Calculated properties

transition-state theory on ωB97M-V//r²SCAN+rVV10 (no better than guessing on published processes) gives the initial uptake of HfCl4 after the inhibitor trimethoxy(propyl)silane (100 Pa; a layer with a one-molecule gap in each cell wherever it stays) on amorphous Si3N4 bearing 4.3 NH2 and 4.3 NH nm⁻² compared with amorphous SiO2 bearing 4.1 OH nm⁻² (p_precursor = 10 Pa) (remark: r2SCAN+rVV10 missed its lab check on sticking probabilities; first steps on ideal surfaces, not a film's selectivity; one patch of a glass that a learned potential made; the slab has a lower form; this approach missed its lab check on selectivity; uptake on Si3N4 may be too high) a log10 of the uptake rate ratio of Si3N4 to SiO2 at 150 °C of 0.0, a log10 of the uptake rate ratio of Si3N4 to SiO2 at 250 °C of 0.0 and a log10 of the uptake rate ratio of Si3N4 to SiO2 at 350 °C of 0.0.